r2SCAN+rVV10 run on orthorhombic IrV2O7 (#65) finished: mean atomic volume = 20.6 Å³ per atom
r2SCAN+rVV10 run on CsTlGe2Te3 (P213) finished: mean atomic volume = 38.0 Å³ per atom
r2SCAN+rVV10 run on monoclinic Y2Mg3As2P2 (#6) finished: mean atomic volume = 23.2 Å³ per atom
r²SCAN run on rhombohedral Rb4MgTi4Te9 (#160) finished: mean atomic volume = 32.6 Å³ per atom